- La2Au2SnGe (space group P3m1): r²SCAN La 5d electron count per atom (filled states) 2.0, occupied La 5d band center relative to the Fermi level -2.95 eV, La 4f electron count per atom (filled states) 0.2, occupied La 4f band center relative to the Fermi level -2.15 eV, Au 5d electron count per atom (filled states) 9.6, occupied Au 5d band center relative to the Fermi level -5.33 eV
- CsCo2AsBr8 (space group R-3): r²SCAN+U+rVV10 E_form -0.79 eV/atom
- ScZrAl4 (space group F-43m): r²SCAN intraband plasma frequency 2.77 eV, r.m.s. Fermi speed 3.97 ×10⁵ m/s, product of resistivity and mean free path 25.6 ×10⁻¹⁶ Ω m²
- La8Ge3PTe4 (space group R-3m): r²SCAN+rVV10 La 5d electron count per atom (filled states) 2.0, La 4f electron count per atom (filled states) 0.1, occupied La 4f band center relative to the Fermi level -1.76 eV, Ge 4s electron count per atom (filled states) 1.4, occupied Ge 4s band center relative to the Fermi level -7.48 eV, Ge 4p electron count per atom (filled states) 3.1
- Ta4Co4Ir5 (space group I4/m): r²SCAN Co–Co nearest-neighbor distance 2.41 Å, distance between the nearest tantalum and cobalt atoms 2.58 Å, distance between the nearest tantalum and iridium atoms 2.63 Å
- Nb2IrPd2 (space group Immm): r²SCAN bulk resistivity times mean free path along the axis where the product is largest 21.8 ×10⁻¹⁶ Ω m²
- β-Ti2Se: r²SCAN intraband plasma frequency 1.96 eV, r.m.s. Fermi speed 1.83 ×10⁵ m/s, product of resistivity and mean free path 25.1 ×10⁻¹⁶ Ω m², ħω_p,min 1.48 eV, largest intraband plasma frequency 2.18 eV, best-axis ρλ 19.1 ×10⁻¹⁶ Ω m²
- Ca12Bi4PN3 (space group Im-3m): r²SCAN+rVV10 electric field gradient Vzz at Bi -8.96 ×10²¹ V/m², bismuth electric field gradient (EFG) asymmetry parameter 0.00, magnitude of CQ(Bi) 91.5 MHz, position of the highest-frequency peak in the bismuth NQR spectrum 15.2 MHz, electric field gradient Vzz at P 0.00 ×10²¹ V/m², electric field gradient Vzz at N -1.73 ×10²¹ V/m²
- TiIrSn (space group Pnma): r²SCAN Fermi-level DOS including spin-orbit effects 0.56 per eV per atom
- KSn3Cl7 (space group C2/m): r²SCAN+rVV10 shifted to the HSE06 gap long-wavelength refractive index 2.15, ion-clamped dielectric constant 4.62, refractive index at 589 nm 2.27, long-wavelength Δn 0.140, birefringence at 589 nm 0.189, Abbe coefficient 12
- Ba2YSe3 (space group P-3m1): r²SCAN+rVV10 elastic constant C11 88.2 GPa, elastic constant C12 26.6 GPa, elastic constant C13 41.0 GPa, elastic constant C33 89.7 GPa, elastic constant C44 45.8 GPa, elastic constant C14 18.2 GPa
- Ca2HoTaO6 (space group P21/c): HSE (remark: 4f levels left out) computed electronic band gap 5.70 eV
- ZrNbAs (space group I4/mmm): r²SCAN mean Bader effective charge QB of Zr 1.36 e, mean Bader effective charge QB of Nb 0.40 e, mean Bader effective charge QB of As -1.76 e
- Y6PN2S2 (space group C2/m): r²SCAN real part of the relative permittivity at 633 nm -0.72, imaginary permittivity ε″ at 633 nm 7.4
- BaY2TiN4 (space group Cmcm): r²SCAN mean Bader effective charge QB of Ba 1.39 e, mean Bader effective charge QB of Y 1.99 e, mean Bader effective charge QB of Ti 1.88 e, mean Bader effective charge QB of N -1.82 e
- La2YRu (space group Cmcm): r²SCAN E_form -0.19 eV/atom
- Cr2Se2ICl (space group Pmm2): r²SCAN+rVV10 distance between the nearest chromium and chlorine atoms 2.40 Å, distance between the nearest chromium and selenium atoms 2.51 Å, distance between the nearest chromium and iodine atoms 2.69 Å
- Sc2AuN (space group Cmcm): r²SCAN color coordinate L* 69, CIELAB red-green coordinate a* -4, b* (CIELAB color) -2, CIELAB chroma C* 4
- Pm2TeS2 (space group P-3m1): r²SCAN+rVV10 conduction-band effective mass 0.57 m0
- C26H28CdN4O8 (space group P-1): r²SCAN + spin-orbit coupling valence-band spin splitting Δv 0.00 meV, linear-in-k valence-band spin-splitting parameter 0.00 eV Å, conduction-band spin splitting 0.00 meV, k-linear conduction-band spin-splitting coefficient 0.00 eV Å
- LiPb2SbSe4 (space group Imma): r²SCAN+rVV10 density of states at the Fermi energy 0.002 per eV per atom
- CaBiIn2O6 (space group R3): r²SCAN V/N 13.8 Å^3/atom
- Nb4InC3 (space group P63/mmc): r²SCAN mean Bader effective charge QB of Nb 1.51 e, mean Bader effective charge QB of In -0.49 e, mean Bader effective charge QB of C -1.85 e
- gamma0-lithium magnesium orthosilicate: r²SCAN bulk-to-shear modulus ratio 1.85, longitudinal sound velocity 7.82 km s⁻¹, shear sound velocity 4.38 km s⁻¹, average elastic wave velocity vm 4.88 km s⁻¹, θ_Debye 665 K, minimal lattice thermal conductivity (k_min) 1.9 W/mK